According to r2SCAN molecular dynamics, the recoil ejection of TiO from the surface of initially bare TiN(100), then modified (N replaced by 2 O: 1.4 per nm²) (kick along the outward normal to the group TiO as a whole, which has 4 Ti-N and 1 Ti-O bonds to the surface and whose Ti lies 1.65 Å below the highest atom, 0.71 nm² cell at 0 K, one trajectory after a recoil of 7.51 eV) has a rise of the TiO (at 170.93 fs) of 3.52 Å.